crystal	case	method	Si-Si distance at the transition state (a bond that the reaction forms, shorter of two) [Å]	Si-Si distance at the transition state (a bond that the reaction forms, longer of two) [Å]	Si-Si distance at the transition state (a bond that the reaction breaks) [Å]	lower bound on the transition state's imaginary frequency [cm-1]
Si(110) surface with all other surface sites capped by H	reaction Si2H6(g) → SiH3* + SiH3* (dissociative adsorption) at two bonded surface atoms (bare Si and bare Si), 1.25 nm² cell	r2SCAN+rVV10	2.54	2.55	2.40	158